Calculated properties

cubic C (Fd-3m, no. 227), vanadium substitutional, charge 0, spin 1/2, about D2d symmetry, nucleus: C with 4 C at 1.53 to 1.55 Å, 4.37 Å from the atom with the most spin, mean of 8 alike by r2SCAN on HSE06 geometries → Voronoi spin population of the atom 0.000 electrons
intermediate in the aqueous oxidation of the Si-Ge bond of SiH(OH)2-GeH3 (a cluster model of SiGe) by H2O2 with NH3, 3 further explicit waters, etchant at 1 mol/L, its parts already together, multistep oxidation; at this point: adduct by B3LYP-D4/C-PCM → Si–Ge distance to the leaving group 2.424 angstrom
transition state 2 of the Ge(OGeH3)2(OH)-OGeH3 + HF2⁻ reaction in aqueous solution (Ge–O scission, cluster model of GeO2), 3 further explicit waters, etchant at 1 mol/L, associative path; at this point: H transfer by ωB97M-V/SMD//B3LYP-D4 (remark: the vibrations don't confirm a saddle) → Wiberg bond index of the Ge–O bond to the leaving group 0.49, IAO charge on the central Ge atom 1.73 e, IAO atomic charge on the departing O atom -0.85 e
amorphous Ga2O3, O atom (bonded to 3 Ga; 2.70 Å from the defect) at an O vacancy (charge 0; the missing O was bonded to 3 Ga; nearest metals Ga at 1.4 Å, Ga at 1.7 Å, Ga at 2.3 Å, Ga at 3.3 Å and Ga at 3.4 Å) by r²SCAN (remark: not checked against measurements; a learned potential made the glass; includes a lasting rearrangement of the glass; with the core hole its sign may differ) → O 1s BE shift (initial state only) vs. mean O BE of the defect-free film -0.10 eV, initial-state oxygen 1s core-electron binding energy minus that of the same atom without the defect -0.01 eV
SiCl4 on Si-terminated IrSi(011) (cell axes b < a < c) pre-covered with 10.2 P/nm², simulation cell of 1.57 nm² in the surface plane by RPBE//rev-vdW-DF2 (remark: the same calculation in rev-vdW-DF2 missed its lab check on clean surfaces) → binding energy to the surface (negative if bound) 0.26 eV, coverage-induced change in adsorption energy from the clean surface (positive if weaker) -0.02 eV
tetragonal ordered Ga0.5Al0.5Sb (P-4m2, no. 115), Zn(Ga) center, ordered structure, atoms exchanged with the bulk elements by r2SCAN+rVV10 with HSE06 band edges (remark: not checked against measurements) → defect formation energy with E_F halfway between the VBM and CBM 0.29 eV, stable charge state q at midgap E_F -1 e
water attack on cluster-modeled MoO3 (MoO2(OH)-OMoO2OH) with Mo-O bond rupture in aqueous solution, no additional explicit H2O molecules, 1 mol/L etchant, hydrolytic route by LC-ωPBE-D3(BJ)/SMD//B3LYP-D4 (remark: this method missed its lab check; the metal has fewer neighbors than in many solids, so may react far more easily than its film; the metal may hold too few waters; ωB97M-V's barriers on metals are below measured ones; forms with a further bridge, which can be much lower, were left out) → ΔG‡(25 °C, largest rise from reactants or any earlier minimum) 35.2 kJ mol⁻¹, base-10 logarithm of the per-bond Eyring rate (s⁻¹) in neat water at 25 °C 6.6
otherwise H-passivated Ge(001)-2×1 surface, reaction B2H6(g) → BH3* + BH3(g) (dissociative adsorption; one BH3 stays on the Ge atom) at the two atoms of one dimer (bare Ge and bare P), 2.56 nm² slab cell by HSE06-D3(BJ)//r2SCAN+rVV10 (remark: r2SCAN+rVV10 missed its lab check on barriers; a lower path may exist; no saddle was found; the path ends above the lowest product, and the step's own rise may be far lower) → overall energy barrier including desorption (largest rise from any state to a later one) 1.65 eV
V_O+H near the SiO2/4H-SiC polar-face interfaces, 3.1 Å into the amorphous SiO2 from interface 1, the Si face (0001) of 4H-SiC against SiO2 by HISS (remark: one site in one model; the passivant doesn't stay bonded at the defect; not checked against measurements) → energy required to remove the H atom to a free neutral atom at fixed defect charge +2 1.99 eV, E_bind relative to an isolated H atom (Fermi energy at the 4H-SiC VBM, positive for exothermic binding) 2.94 eV
amorphous InGaZnO4, reaction In-O + H2 → In-H + H-O of one molecule with one In-O bond, at one 2.19 Å bond picked as typical, with the attacked In bonded to 6 O, and the leaving O to 4 In at angles of 108°, 112° and 139° to the bond by r2SCAN on r2SCAN+rVV10 geometries (remark: barely checked against measurements; a learned potential made the glass; other bonds change too; probably about 0.2 eV too low, to judge by coupled cluster on molecules; the search is unsure in glasses with a metal; reducing the cations instead may be far more favourable) → E(TS) − E(free molecule) − E(empty glass) 1.76 eV, E_a (from the molecule's lowest state next to the bond) 0.96 eV
bare Co(0001), reaction W(CO)5* → W(CO)4* + CO* (further dissociation; following W(CO)6 → W(CO)5* + CO*; the grafted W is bonded to three Co of the surface), 0.84 nm² cell by r2SCAN+rVV10 (remark: the saddle may be that of another motion) → R(W-C) in the transition-state geometry, bond broken 2.92 angstrom, lower bound on the imaginary frequency of the transition state 29 cm⁻¹
TiN (Fm-3m, no. 225), ordered alloy formed by replacing 1 out of every 8 Ti atoms with Al, neutral Ti7AlN8 cell of symmetry Fm-3m, in tension along [100], other stresses relaxed by r²SCAN → transverse strain ε_[010] under an applied tensile strain of 15% -2.2 %, transverse strain ε_[010] under an applied tensile strain of 17.5% -2.5 %, transverse strain ε_[010] under an applied tensile strain of 20% -2.7 %
the aqueous cleavage of the Si-C bond of SiF3-CH3 (a cluster model of a low-k organosilicate) by F⁻, 6 further explicit waters, etchant at 1 mol/L, associative path by r2SCAN-D4/SMD//B3LYP-D4 (remark: this method missed its lab check; no saddle was found, so a constrained structure stands in for it) → G_rel of the 1st TS (forming Si–F bond, 25 °C, zero at separated reactants) 24.7 kJ mol⁻¹
bare Cu(111), C atom (bonded to 3 H and C; one of 4 alike) of intact adsorbed SiH2(NEt2)2, coverage 0.67 per nm² by r2SCAN+rVV10 → internuclear distance of the carbon-hydrogen bond 1.09 angstrom, interatomic distance between bonded C atoms 1.52 angstrom, height along the surface normal, measured from the adsorbate-free slab's topmost heavy atom 4.9 angstrom
diffusion of the interstitial B along the Σ3 (112)[1-10] symmetric tilt grain boundary in L12 Al3Sc by r²SCAN (remark: not checked against measurements) → point-defect segregation energy from bulk Al3Sc (negative if exothermic) -1.20 eV
cubic Y2O3 (Ia-3, no. 206), nearest-neighbor Al(Y)–Al(Y) pair, charge +1, spin 1/2, on the Y site with 6 O at a mean 2.28 Å and the Y site with 6 O at a mean 2.28 Å, about C1 symmetry, nucleus: Al with 5 O at 1.85 to 1.97 Å, part of the defect, 1.97 Å from the atom with the most spin by r2SCAN on HSE06 geometries (remark: a lower, rearranged state exists; the isotropic part lacks core polarization) → a_iso(²⁷Al) -20.9 MHz, axial part b of the aluminum-27 hyperfine interaction (A∥ = A_iso + 2b) 0.70 MHz
pre-reaction complex for the gas-phase abstraction reaction Ga(C2H5)3 + Cl → Ga(C2H4)(C2H5)2 + HCl, S = 1/2 by ωB97X-D3(BJ) → C–H distance (bond broken in the reaction) 1.10 angstrom, Mayer bond order for the carbon–hydrogen bond that undergoes cleavage in the reaction 0.97, d(Cl–H) for the bond formed by the reaction 3.19 angstrom, Cl-H MBO (bond formed on reaction) 0.00
magnesium-doped ZrO2, monoclinic P21/c polymorph, 6.25% cation-site substitution, 3.12% of O sites vacant as compensation, 0% biaxial strain relative to the polar phase's (001) plane, lowest-energy orientation for this phase, one Zr30Mg2O62 SQS cell by r²SCAN (remark: not checked against measurements; the polar phase is strongly distorted) → total energy relative to the ferroelectric orthorhombic (Pca2_1) film -44.3 meV per formula unit
HfSiO4 (I41/amd), La on Hf's site next to P on Si's site, charge -1, spin 1/2, about C1 symmetry, nucleus: Hf with 8 O at 2.11 to 2.27 Å, 3.68 Å from the atom with the most spin by r2SCAN on HSE06 geometries (remark: this charge is never the stable one; the isotropic part lacks core polarization) → isotropic hyperfine coupling constant of ¹⁷⁷Hf 5.90 MHz, ¹⁷⁷Hf anisotropic hyperfine parameter b (A∥ = a + 2b) 0.50 MHz
free-standing (101) slab of tetragonal (P42/nmc) ZrO2 with 6 cation layers, indexed on a 3.6 × 3.6 × 5.2 Å cell, with 2 H2O taken up on each face, doped with 2 Y for Zr and 1 O vacancy per 45 Å² cell, dopants in the second cation layer by r2SCAN on r2SCAN+rVV10 geometries (remark: not checked against measurements; includes a lasting rearrangement of the host) → solution energy relative to bixbyite Y2O3 and monoclinic ZrO2 -0.245 eV per Y
Mg_5 cluster on the clean TiC(100) surface, before reaction with the surface by RPBE (remark: the same calculation in r2SCAN+rVV10 missed its lab check; a larger cell may hold a lower, longer shape) → energy of the heaped or upright form relative to the flat-lying form 0.12 eV
zinc-doped Hf0.5Zr0.5O2, monoclinic P21/c polymorph, 3.12% cation-site substitution, 1.56% of O sites vacant as compensation, +2% biaxial strain relative to the polar phase's (111) plane, lowest-energy orientation for this phase, one Zr16Hf15ZnO63 SQS cell by r2SCAN+rVV10 → average Born effective charge of Zn 2.46 e, average Born effective charge of Hf 5.18 e, average Born effective charge of Zr 5.25 e, average Born effective charge of O -2.61 e
Si(100)-(2×1):H (one H per dimer atom), reaction Si-H* + SiH3(NMe2) → Si-SiH3* + HNMe2 (ligand exchange on a hydrogen-ended surface), periodic cell with a 1.18 nm² cross section by r2SCAN+rVV10 (remark: not checked against measurements) → transition-state energy above the adsorbed reactants 0.91 eV, E(TS) − E(separated reactants) 0.54 eV, reverse activation energy relative to the adsorbed products 0.73 eV, overall energy barrier including desorption (largest rise from any state to a subsequent one) 0.91 eV
rutile TiO2 (P42/mnm), Ir on Ti's site, charge +2, spin 3/2, about D2h symmetry, nucleus: Ir with 6 O at 1.89 to 1.94 Å, part of the defect and with the most spin by HSE → Voronoi spin population of the atom 1.591 electrons, site-projected net spin of s character (PAW sphere) 0.089 electrons, atomic p spin population ρ_p (PAW sphere) 0.009 electrons, d-projected spin magnetization within the atom's PAW sphere 1.619 electrons, f-electron spin density integrated over the atomic PAW sphere -0.001 electrons